DFT results

| Crystal | Method | Form. energy w.r.t. the atom in c-Si [eV] |
|---|---|---|
| Ge hopping along O-Si⁴⁺-O at a Si(110)/SiO2 interface, model B (around 12: Si-O-Si 132° and 135°) | HSE06 | 3.90 |